r2SCAN+rVV10 run on mercury molybdenum oxide Hg₃MoO₆ (R3̄, #148) finished: ΔEf = -0.90 eV per atom
r2SCAN+rVV10 run on Hf2GaSb3 (P-4m2), (001) surface finished: surface energy per unit area = 1.06 J/m2
r2SCAN+rVV10 run on lithium hexafluorogermanate (Li₂GeF₆) (P3̄1m, #162) finished: conduction-band effective mass = 0.88 mₑ
r2SCAN ΔSCF with a full core hole run on surface of HS–Si–NH–Si(O)–PH₂ dimers subjected to a strain of −0.5% finished: Si 2p core-level shift of the left atom = 1.20 eV, Si 2p XPS shift of the right-hand atom = 1.40 eV
r2SCAN meta-GGA run on beta-lutetium disilicate finished: static relative permittivity = 8.5
r2SCAN meta-GGA run on Rb3PdF5 (P4/mbm) finished: volume per atom = 19.6 Å^3/atom
r2SCAN meta-GGA run on HfPd2Zn (I4/mmm) finished: density = 12.03 g/cm3, cohesive energy of the solid = 4.71 eV per atom, density of states at the Fermi level = 0.272 per eV per atom
r2SCAN meta-GGA run on MgMo₂CN₂ (P6₃/mmc, #194) finished: calculated bandgap = 0.00 eV
r2SCAN meta-GGA run on sodium lithium titanium oxide Na₆Li₂Ti₇O₁₈ (C222₁, #20) finished: ΔEf = -2.88 eV per atom
r2SCAN meta-GGA run on yttrium oxytungstate (Y₂WO₆) (Ccce, #68) finished: ΔEf = -3.27 eV per atom [experimental value: Y2WO6 (P2/c): formation enthalpy -2929 kJ/mol]
GGA-PBEsol run on BaEuO2 (P4/nmm) finished: f → unoccupied band transition energy within Hubbard-I = 1.2 eV
HSE06 hybrid DFT run on AcAl11SiO17N2 (Cmc21) finished: calculated bandgap = 6.37 eV
r2SCAN meta-GGA run on LiScRu4Sb2 (R-3m) finished: density = 9.52 g/cm3, cohesive energy of the solid = 4.86 eV per atom, density of states at the Fermi level = 0.437 per eV per atom
GGA-PBE run on WCo3 (Pm-3m) finished: maximum local magnetic moment = 0.32 μ_B, net magnetization = 0.19 T, magnitude of the spin polarisation P at the Fermi energy = 15 %, magnetic energy difference ΔE = E_other − EFM (lowest-energy other order) = 5 meV per magnetic atom
r2SCAN meta-GGA run on lanthanum yttrium aluminum oxide LaYAl₂O₆ (Pmc2₁, #26) finished: calculated bandgap = 4.69 eV
PBEsol ΔSCF run on Ca2BeF6 (C2/c) finished: Stokes shift of the Ce³⁺ emission = 0.45 eV